Calculated properties

[HSE12] Mg2Pd5Au5 (#12), neutral Au monovacancy (V_Au) (next to 3 Au, 2 Mg and 7 Pd), 36-atom simulation cell: density of states within about 0.4 eV of the Fermi level = 0.233 states/eV per atom